| formula | symmetry | case | theory | remark | M_tot per cell [μB] | maximum local spin moment [μB] |
|---|---|---|---|---|---|---|
| GaBP₂ | R3m | neutral interstitial Cu atom (Cuᵢ), under +1.6% of biaxial strain in the (0001) plane ({111} on the underlying cubic axes), 28-atom cell | DFT (PBE) | doubtful: the moment doesn't fit the electron count, so bands are partly filled on this k-mesh | 0.566 | 0.042 |
| 3C-SiC | F-43m | Al substituting for Si, 1 in 16 | DFT (PBE) | doubtful | 0.048 | 0.002 |